DFT results

underdense amorphous InGaZnO4 of density 5.24 g/cm³, O atom (bonded to 3 In and 1 Zn; 3.75 Å from the defect) at interstitial H (charge -1; as a hydroxyl; nearest metals Zn at 2.3 Å, Zn at 2.6 Å, In at 2.9 Å, In at 3.0 Å and In at 3.3 Å) / DFT (r2SCAN) (remark: not checked against measurements; a learned potential made the glass; metals trap two of the electrons, and in HSE06 such forms are almost never as stable as charge +1; without the cell's charged background, about 0.2 eV higher per unit of positive charge; with the core hole its sign may differ) / initial-state contribution to the O 1s binding energy shift from the average over O atoms in the defect-free film: -0.23 eV / change in the atom's initial-state O 1s binding energy on introducing the defect: 0.14 eV